DFT results

4H-silicon carbide, interstitial fluorine, minimum-energy configuration at every charge state by r2SCAN (remark: not checked against measurements) -> algebraically smallest eigenvalue of Pij, the elastic dipole tensor, in the -1 charge state with EF at the valence-band edge (positive if the crystal expands) 11.2 eV, elastic dipole P_mid (intermediate eigenvalue, positive for outward expansion of the crystal), charge -1, EF = VBM 11.2 eV, most positive principal value of the elastic dipole tensor for charge state -1, Fermi level pinned at the VBM (positive for an expansive defect) 16.0 eV
zinc-blende Si0.5Ge0.5, pair made of a phosphorus atom occupying a germanium lattice site and a phosphorus atom occupying a silicon lattice site, ordered alloy, lowest-energy configuration for each charge state by DD-r²SCAN (remark: not checked against measurements) -> minimum principal component of the elastic dipole tensor for q = 0 (positive = expansive) -7.2 eV, middle principal value of the elastic dipole tensor Pij at q = 0 (positive = expands the crystal) -7.2 eV, elastic dipole tensor, max. principal value (q = 0, > 0 for expansion) 12.0 eV
monoclinic HfO2 in P21/c, P on Hf's site, in its lowest form at each charge by DD-r²SCAN (remark: not checked against measurements) -> algebraically smallest eigenvalue of Pij, the elastic dipole tensor, in the -1 charge state with EF at the valence-band edge (positive if the crystal expands) 0.8 eV, elastic dipole P_mid (intermediate eigenvalue, positive for outward expansion of the crystal), charge -1, EF = VBM 8.0 eV, most positive principal value of the elastic dipole tensor for charge state -1, Fermi level pinned at the VBM (positive for an expansive defect) 13.5 eV
C54 titanium disilicide, pair made of a germanium atom occupying a silicon lattice site and a silicon monovacancy, in the energetically most favorable arrangement on its migration route by RPBE (remark: a rival form or path lies close; not checked against measurements) -> algebraically smallest eigenvalue of Pij, the elastic dipole tensor (positive if the crystal expands) 0.5 eV, second-largest principal component of the elastic dipole tensor (positive if the defect expands the lattice) 1.4 eV, elastic dipole tensor, max. principal value (> 0 for expansion) 3.5 eV
zinc-blende AlAs in F-43m, C on As's site next to O on As's site, in its lowest form at each charge by r2SCAN (remark: the pair may not be bound; not checked against measurements) -> algebraically smallest eigenvalue of Pij, the elastic dipole tensor, in the -2 charge state with EF at the valence-band edge (positive if the crystal expands) -30.6 eV, elastic dipole P_mid (intermediate eigenvalue, positive for outward expansion of the crystal), charge -2, EF = VBM -27.5 eV, most positive principal value of the elastic dipole tensor for charge state -2, Fermi level pinned at the VBM (positive for an expansive defect) -14.5 eV
monoclinic ZrO2 in P21/c, F on O's site next to interstitial F, in its lowest form at each charge by DD-r²SCAN (remark: the supercell may bias an open shell's anisotropy; not checked against measurements) -> algebraically smallest eigenvalue of Pij, the elastic dipole tensor, in the -1 charge state with EF at the valence-band edge (positive if the crystal expands) 1.2 eV, elastic dipole P_mid (intermediate eigenvalue, positive for outward expansion of the crystal), charge -1, EF = VBM 3.2 eV, most positive principal value of the elastic dipole tensor for charge state -1, Fermi level pinned at the VBM (positive for an expansive defect) 6.6 eV
BN in F-43m, interstitial Ru, in the lowest form on its migration path by HSE06 (remark: not checked against measurements) -> algebraically smallest eigenvalue of Pij, the elastic dipole tensor, in the +2 charge state with EF at the valence-band edge (positive if the crystal expands) 34.9 eV, elastic dipole P_mid (intermediate eigenvalue, positive for outward expansion of the crystal), charge +2, EF = VBM 53.5 eV, most positive principal value of the elastic dipole tensor for charge state +2, Fermi level pinned at the VBM (positive for an expansive defect) 77.5 eV
GaAs (gallium arsenide), pair made of a boron atom occupying a gallium lattice site and interstitial hydrogen, minimum-energy configuration at every charge state by DD-r²SCAN -> algebraically smallest eigenvalue of Pij, the elastic dipole tensor, in the -1 charge state with EF at the valence-band edge (positive if the crystal expands) -8.9 eV, elastic dipole P_mid (intermediate eigenvalue, positive for outward expansion of the crystal), charge -1, EF = VBM -8.9 eV, most positive principal value of the elastic dipole tensor for charge state -1, Fermi level pinned at the VBM (positive for an expansive defect) 1.0 eV
Si (silicon), interstitial rhodium, minimum-energy configuration at every charge state by DD-r²SCAN -> algebraically smallest eigenvalue of Pij, the elastic dipole tensor, in the -1 charge state with EF at the valence-band edge (positive if the crystal expands) 2.0 eV, elastic dipole P_mid (intermediate eigenvalue, positive for outward expansion of the crystal), charge -1, EF = VBM 3.5 eV, most positive principal value of the elastic dipole tensor for charge state -1, Fermi level pinned at the VBM (positive for an expansive defect) 3.5 eV
GaN (gallium nitride), pair made of a phosphorus atom occupying a nitrogen lattice site and a gallium monovacancy, minimum-energy configuration at every charge state by DD-r²SCAN (remark: not checked against measurements) -> algebraically smallest eigenvalue of Pij, the elastic dipole tensor, in the -3 charge state with EF at the valence-band edge (positive if the crystal expands) 11.1 eV, elastic dipole P_mid (intermediate eigenvalue, positive for outward expansion of the crystal), charge -3, EF = VBM 14.2 eV, most positive principal value of the elastic dipole tensor for charge state -3, Fermi level pinned at the VBM (positive for an expansive defect) 23.1 eV
beta-gallium(III) oxide in C2/m, pair made of a nitrogen atom occupying an oxygen lattice site and a nitrogen atom occupying an oxygen lattice site, minimum-energy configuration at every charge state by r2SCAN (remark: the pair may not be bound; not checked against measurements) -> algebraically smallest eigenvalue of Pij, the elastic dipole tensor, in the -2 charge state with EF at the valence-band edge (positive if the crystal expands) 7.6 eV, elastic dipole P_mid (intermediate eigenvalue, positive for outward expansion of the crystal), charge -2, EF = VBM 8.4 eV, most positive principal value of the elastic dipole tensor for charge state -2, Fermi level pinned at the VBM (positive for an expansive defect) 10.7 eV
sphalerite (zinc sulphide), interstitial hydrogen, in the energetically most favorable arrangement on its migration route by r2SCAN (remark: not checked against measurements) -> algebraically smallest eigenvalue of Pij, the elastic dipole tensor, in the +1 charge state with EF at the valence-band edge (positive if the crystal expands) 5.9 eV, elastic dipole P_mid (intermediate eigenvalue, positive for outward expansion of the crystal), charge +1, EF = VBM 5.9 eV, most positive principal value of the elastic dipole tensor for charge state +1, Fermi level pinned at the VBM (positive for an expansive defect) 8.6 eV